- Al3GaP3Sb (No. 8), -2% uniaxial deformation along [010]: HSE06 lowest optical phonon at the zone centre (negative if imaginary) 64.28 cm⁻¹